Calculated properties

near-interface N_O plus H in an a-Al2O3/a-InGa3Zn2O8 stack (6.3 Å into the amorphous InGa3Zn2O8 from interface 1) was studied in r2SCAN meta-GGA (remark: one site in one model; one charge is only metastable; the glass itself may hold the carrier; the passivant doesn't stay bonded at the defect; includes a wider rearrangement of the stack; an unsure charge correction; the same calculation in HSE06 missed its lab check), where its Fermi level above the amorphous InGa3Zn2O8 VBM at which charge states +5 and +4 have equal formation energy equals 1.73 eV.
Within HSE06 hybrid DFT, Zn on Hf's site near the interface of amorphous HfO2 on amorphous InGa3Zn2O8 (0.9 Å into the amorphous HfO2 from interface 2, at a site bonded to 6 O) (remark: one site in one model; a metastable level; the glass itself may hold the carrier; includes a wider rearrangement of the stack; involves a charge at which the stack's own anions bond to each other; not converged with the cell's size; this method missed its lab check) is found to have a Fermi level above the amorphous InGa3Zn2O8 VBM at which charge states +1 and 0 have equal formation energy of 0.29 eV, an EC − Et (+1/0, a-InGa3Zn2O8) of 2.57 eV, a Fermi level above the amorphous HfO2 VBM at which charge states +1 and 0 have equal formation energy of 0.22 eV and an EC − Et (+1/0, a-HfO2) of 5.33 eV.